Computed values

Compound & Case & Method & Remark & d$_{min}$(N_ads-Hf_surf) [Å] & d$_{min}$(N_ads-O_surf) [Å] \\
\hline
atomic N adsorbed on fluorinated monoclinic HfO2(-111), with 18.3 F per nm² & coverage 0.76 per nm² & r²SCAN+rVV10 & the surface is metastable, as it has a lower form; a bond of the surface opens & 2.16 & 1.35 \\